DFT results

According to RPBE//r2SCAN+rVV10, the reaction HBr(g) → Br(surface) + 1/2 H2(g) on initially bare Rh(100), after adsorbing 13.9 Br per nm² (1.15 nm² cell) (remark: r2SCAN+rVV10 missed its lab check; a rebuilt layer, which a real surface needn't reach; its electronic state is in doubt) has a mean reaction energy (from zero up to this coverage) of -0.35 eV.
At the rev-vdW-DF2//r2SCAN+rVV10 level, the reaction 1/2 S2(g) → S(surface) on rearranged form of bare C54-TiSi2(001), after adsorbing 11.5 S per nm² (1.57 nm² cell) (remark: not checked against measurements; a rebuilt layer, which a real surface needn't reach) shows a mean reaction energy (from zero up to this coverage) of -2.14 eV and a mean reaction energy (from 7.7 per nm² up to this coverage) of -1.44 eV.
At the RPBE//r2SCAN+rVV10 level, the reaction Cl(g) → Cl(surface) on Cl-covered Ru(10-10) at a coverage of 8.7 Cl atoms/nm², starting from the clean surface (0.92 nm² cell) (remark: r2SCAN+rVV10 missed its lab check; r2SCAN+rVV10's magnetism here may be an artefact) shows a mean reaction energy (from zero up to this coverage) of -3.07 eV.
At the r2SCAN+rVV10 level, the reaction O(surface) + 2 HBr(g) → 2 Br(surface) + H2O(g) on initially bare C-type (bixbyite) Y2O3(111) after 2-for-1 substitution of Br for O at 4.6 O sites per square nanometer (1.94 nm² cell) (remark: not checked against measurements; a rebuilt layer, which a real surface needn't reach) shows a mean reaction energy (from zero up to this coverage) of -2.61 eV and a mean reaction energy (from 3.1 per nm² up to this coverage) of -1.33 eV.